DFT results

According to optB88-vdW, a neutral P interstitial in rhombohedral AlBNP in R3m, rhombohedral (28-atom supercell) (remark: doubtful: the moment doesn't fit the electron count, so bands are partly filled on this k-mesh) has a total magnetization of the cell of 0.774 μB and a largest on-site spin moment of 0.234 μB.